Calculated properties

Crystal, Symmetry, Case, Functional, Remark, Result
ScWN3, R3c, -, DFT-r2SCAN, -, volume 11.6 Å³ per atom
TiV2B, Cmcm, NSP calculation, DFT-r2SCAN, -, formation energy -0.41 eV per atom
InAsS, P2_1/m, (100)-oriented surface, DFT-r2SCAN, -, adsorption energy of whole CH4 in r2SCAN -0.09 eV
Mg4Te3S, Pmm2, -, DFT-r2SCAN, -, electronic permittivity 4.78
Ca6Pt5, C2/m, (100) surface, DFT-r2SCAN, -, work function 2.73 eV
YAu4Zn6, P-6m2, -, DFT-r2SCAN, -, formation energy -0.38 eV per atom
Mg8Ge7SiAs12P4, P1, -, r²SCANh, -, formation energy -0.39 eV per atom
CaLu2O4, Pnma, -, DFT-r2SCAN, -, binding energy of a hydrogen-like donor 30.8 meV; orbital radius of a hydrogen-like donor 8.9 Å; static permittivity that screens a point charge 25.6
LiBa2In3, Cm, -, r²SCAN+rVV10, the magnetic order is undecided, largest atomic moment 0.08 μB; magnetisation 0.03 T; size of the spin polarisation at Fermi level 24 %
VAs, P63/mmc, (111) surface, r²SCAN+rVV10, -, work function 4.82 eV
Y3Si3O10F, P21/c, -, DFT-r2SCAN, -, density 4.18 g/cm³; energy above competing phases -6 meV/atom; cohesive energy 6.83 eV/atom
Mn2Pd3Sn, C2/m, -, DFT-r2SCAN, -, density 9.56 g/cm³; energy above competing phases 25 meV/atom; cohesive energy 4.18 eV/atom; states at Fermi level 0.31 per eV per atom